Within r2SCAN+rVV10, TiTl$_2$O$_3$ [Cmcm] is found to have a volume of 17 Å³/atom. Within our DFT code (PBEsol), Si: silicon with 2 O added, structure 3900e3 is found to have an energy from the start of -0.03 eV. Within r²SCAN, ThNiZnGe2 [I-4m2] is found to have a volume of 18 Å³/atom. Within r²SCAN, SnRh$_2$Ge [P2$_1$/c] is found to have a density of 9.77 g/cm³, an energy above competing phases of -29 meV/atom, a cohesive energy of 5.06 eV/atom and a states at Fermi level of 0.36 per eV per atom. BiPdBaH [P3m1] was studied in r2SCAN+rVV10, where its volume equals 24 Å³/atom. WOSe$_2$ [P4/mbm] was studied in r2SCAN+rVV10, where its volume equals 20 Å³/atom. The (110) surface of Gd4Ru3Pd [Im-3m] was studied in RPBE, where its adsorption energy of whole N2 in RPBE equals -0.95 eV. Within r²SCAN, neodymium magnesium titanate [P2$_1$/c] (remark: 4f moments left out) is found to have a magnetic moment of 0.0 μB/atom. rhombohedral AlBiO$_3$ [R3c] was studied in r2SCAN+D4, where its formation energy equals -2.3 eV/atom. Cd$_2$Pd$_2$Ac [I4/mmm] was studied in r²SCAN, where its formation energy equals -0.6 eV/atom. ZnNa$_2$F$_4$ [Pbca] was studied in r²SCAN, where its formation energy equals -2.8 eV/atom. The (001) surface of LaSI [P4/nmm] was studied in r2SCAN+D4, where its ionization potential equals 6.4 eV. the Au(111) surface under +2% strain at 300 °C and 100 Pa was studied in VASP (RPBE), where its lowest exchange energy with the second layer equals 0.00 eV, its barrier of O + H equals 0.77 eV and its barrier of OH + H equals 0.31 eV. zirconium molybdate(0001) [P-3m1] was studied in r2SCAN+rVV10, where its semilocal ionisation energy equals 9.15 eV and its semilocal electron affinity equals 5.54 eV. the lithium–oxygen defect pair in the Al$_9$Ga$_{27}$N$_{36}$ lattice was studied in HSE06 with charge correction, and PBE+U band edges corrected to HSE06, where its level above the valence edge equals 1.081 eV and its luminescence energy equals 2.13 eV. AlCuSiSe$_4$ [P222] was studied in HSE06+D3, where its calculated least direct gap equals 1.99 eV, its density equals 4.74 g/cm³ and its energy above competing phases equals 24 meV/atom. In experiments on AlCuSiSe4 (tetragonal), the density is 4.23 g/cm³. TlPd$_2$Y$_5$ [I4/mcm] was studied in r²SCAN, where its magnetic moment equals 0.1 μB/atom. RuBaGe [Cmcm] was studied in r²SCAN, where its density equals 5.54 g/cm³, its energy above competing phases equals 16 meV/atom, its cohesive energy equals 4.57 eV/atom and its states at Fermi level equals 0.38 per eV per atom. Within VASP (PBEsol with hybrid band edges), GaAs:Zn ([Zn] = 10^19.55 cm⁻³, growth temperature 875 °C, anion share 0.45) (remark: in holes, at the solubility limit) is found to have a log10 of the doping limit per cm³ of 19.94. Within RPBE, tetragonal CuZr$_2$(110) is found to have a barrier to splitting gaseous NH3 in RPBE of 0.00 eV, a barrier to splitting adsorbed NH3 in RPBE of 0.43 eV, a transition-state energy for splitting NH3 in RPBE of -0.34 eV, an adsorption energy of whole NH3 in RPBE of -0.77 eV and an energy of NH3's fragments side by side in RPBE of -2.43 eV. Within learned potential, on a structure that it relaxed and DFT didn't, the (103) surface of ReRu3Si2 [P4/mmm] is found to have an adsorption energy of N by a learned potential, which relaxed the structure of -1.08 eV, an adsorption energy of O by a learned potential, which relaxed the structure of -0.87 eV and an adsorption energy of N less that of O by a learned potential, which relaxed the structure of -0.21 eV. H3C–Si(NH)–O–Si(O)(O)–OCH3 dimers at +1.5% strain was studied in VASP (PBE, half hole), where its N 1s shift equals -1.43 eV and its Si 2p shift of the right atom equals 3.73 eV. La5Sb3Br [P63/mcm] was studied in r2SCAN+rVV10, where its formation energy equals -1.5 eV/atom. Within r2SCAN ΔSCF energy and orbital transition dipole, with a fixed refractive index, h-BN strained by (+1, 0)% with C replacing B at (-1,0) and (1,2) and N at (0,1) and (1,1), O replacing N at (-1,1) and Be replacing B at (-1,1) is found to have a radiative lifetime of 8.05 ns. YLiTe$_2$ [P-3m1] was studied in r2SCAN+rVV10, where its formation energy equals -1.5 eV/atom. Within r2SCAN+rVV10, Ti$_2$PbBaO$_6$(011) [Amm2] (remark: may be polar) is found to have a surface energy of 1.5 J/m2. Within r²SCAN, Zr$_2$Hf(313) [Cm] is found to have a surface energy of 1.9 J/m2. beta-B2O3 [Cmc21] was studied in HSE06, where its calculated band gap equals 10.6 eV. In the lab, B2O3 (amorphous) shows an optical gap of 7.2 eV. Pt$_4$Pd$_2$Si$_3$ [C2/m] was studied in r²SCAN, where its formation energy equals -0.7 eV/atom. Al$_4$NiLu [Cmcm] was studied in r²SCAN, where its density equals 5.73 g/cm³, its energy above competing phases equals 8 meV/atom, its cohesive energy equals 4.44 eV/atom and its states at Fermi level equals 0.30 per eV per atom. Within r²SCAN, BeMo$_3$(100) [Pm-3n] is found to have a surface energy of 3.0 J/m2. Within our DFT code (PBEsol), CdTe: CdTe with 1 In and 1 P added, and 1 Cd and 2 Te removed, in charge state −2, structure 5e9b67 is found to have an energy from the start of 0.27 eV.